Calculated properties

| Formula | Space group | System | Method | Remark | Result |
|---|---|---|---|---|---|
| Nb on InAs(100) | - | - | r2SCAN with HSE06 band edges | this method failed a lab check: a barrier's change between two contacts on one III–V crystal; this method failed a lab check: a barrier's change between two nitrides or other such compounds on Si or Ge | n-type barrier height -0.445 eV; p-type barrier height 0.694 eV |
| ZnGeAs2(110)/Sr2Ta2O7(010) heterointerface | - | - | r2SCAN+rVV10 with HSE06 band edges | - | valence band offset of ZnGeAs2 with respect to Sr2Ta2O7 3.82 eV; conduction band offset of ZnGeAs2 with respect to Sr2Ta2O7 0.485 eV |
| Ti2AlC(0001) on c-BN(100), fit 2 | - | - | r2SCAN+rVV10 with HSE06 band edges | this method failed a lab check: a barrier's change between two metals on one substrate | n-type barrier height 2.47 eV; p-type barrier height 3.32 eV |
| W(110) on Nb2O5(100) (B-type pentoxide structure) | - | - | r2SCAN+rVV10 with HSE06 band edges | - | n-type barrier height 0.910 eV |
| LiF(100)/Cu2WS4(001) interface | - | - | r2SCAN+rVV10 | - | work of separation (WoS) 0.241 J m-2; shortest nearest-neighbor distance across the interface 2.90 Å; interface dipole (ID) -0.0872 eV |
| PZr3 | Cmcm, no. 63 | (130) surface | r2SCAN meta-GGA | - | surface energy 1.75 J m-2 |
| LaScO3(100)/PbTe(110) interface | - | - | r2SCAN+rVV10 | - | work of separation (WoS) 0.574 J m-2; shortest nearest-neighbor distance across the interface 2.35 Å; interface dipole (ID) -0.484 eV |
| Fd-3m Mg2GeO4(111) on Pmc21 ScAlN2(100) [wurtzite (11-20)] | - | - | r2SCAN+rVV10 | - | work of separation (WoS) 2.92 J m-2; shortest nearest-neighbor distance across the interface 1.76 Å; interface dipole (ID) 0.883 eV |
| I4/mmm In(001) on Fm-3m PrN(100) | - | - | r2SCAN+rVV10 | - | shortest nearest-neighbor distance across the interface 2.34 Å; interface dipole (ID) 1.29 eV |
| Pd2B(101)/AlN(11-20) interface | - | - | r2SCAN+rVV10 | - | shortest nearest-neighbor distance across the interface 2.16 Å; interface dipole (ID) 0.603 eV |
| Re(0001) contact to monolayer GeSe | - | - | r2SCAN+rVV10 with HSE06 band edges | the sheet didn't stay whole; this method failed a lab check: a barrier's change between two contacts, against spectra | n-type barrier height 0.901 eV; p-type barrier height 0.969 eV |
| Pd(111) in contact with TiO2(110) (brookite structure) | - | - | r2SCAN+rVV10 | - | equilibrium interfacial distance d_0 1.93 Å |